DFT results

At the r2SCAN+rVV10 level, Y5Bi3S [No. 193] shows a calculated band gap of 0.00 eV.
According to HSE06, CoMnIO6 [P-31c] has a calculated band gap of 3.36 eV.
At the r2SCAN+rVV10 level, Rb2NpPuS4 [No. 10] shows a calculated band gap of 0.28 eV.
At the r2SCAN+rVV10 level, C12H32Br2CoO10 [P-1] shows a calculated band gap of 1.94 eV.
According to HSE06, Ba2OBrF [No. 156] has a calculated band gap of 4.58 eV.
According to HSE06, PuNbO6 [R-3] has a calculated band gap of 2.29 eV.
According to HSE06, Nb2OsPtSn2 [No. 122] has a calculated band gap of 1.04 eV.
According to HSE06, Nb4WSe10 [R3m] has a calculated band gap of 0.00 eV.
At the HSE06 level, TiOSCl6 [No. 2] shows a calculated band gap of 3.63 eV.
At the HSE06 level, KCoFe(PO4)2 [No. 14] shows a calculated band gap of 3.00 eV.
At the HSE06 level, YBi(AsO4)2 [I-4m2] shows a calculated band gap of 4.74 eV.
At the HSE06 level, CsNiAsF6 [C2] shows a calculated band gap of 5.18 eV.
According to r2SCAN, Ti2Ta [No. 191] has a calculated band gap of 0.00 eV.
At the r2SCAN level, Eu(SO4)Cl [No. 14] shows a calculated band gap of 0.00 eV.
At the HSE06 level, C11H18Cl3N2NbO2 [P-1] shows a calculated band gap of 2.27 eV.
According to r2SCAN, LaMnAuGe2 [No. 119] has a calculated band gap of 0.00 eV.